Calculated properties

| Compound | Space group | Functional | Remark | Excess enthalpy over a mechanical mixture of F-43m CdSe and F-43m CdS [meV atom⁻¹] |
|---|---|---|---|---|
| Cd$_2$SeS | P-4m2, no. 115 | LDA (VWN) | doubtful: it includes the strain energy of another functional's geometry | 5.800 |
| Cd$_4$Se$_3$S | P-43m, no. 215 | DFT (r2SCAN) | - | 4.025 |